When Ti₂SnS₆ [P-3m1, No. 164] is calculated with rVV10 (remark: doubtful: the gap is so narrow that the bands may be inverted), the mean electron effective mass is 0.73 electron masses. We ran PET-OMat-S (machine-learned potential) on FeCu4S4 [I-42m] and found that its bulk modulus is 75 GPa. When CaGe [Cmcm, No. 63] (+3% (001) biaxial strain) is calculated with HSE06 (remark: without LO-TO splitting), the highest zone-center phonon frequency is 219 cm⁻¹. We ran optB86b-vdW on ZrTaTi₂Ge₂ [P4mm, No. 99] and found that its density of states within about 0.2 eV of the Fermi level is 0.737 states/eV per atom. We ran SOGGA on Li3BN2 [P42/mnm] (at 15 GPa) (remark: without LO-TO splitting) and found that its highest zone-center phonon frequency is 1798 cm⁻¹. When TiV5Sb2 [P-4m2] is calculated with PBEsol, the bulk modulus is 178 GPa. When LuPdAs [Pnma, No. 62] is calculated with LDA, the density of states within about 0.4 eV of the Fermi level is 0.114 states/eV per atom. When Sm₂ZnAl [P4/mmm, No. 123] is calculated with PBEsol, the formation energy is -0.29 eV per atom.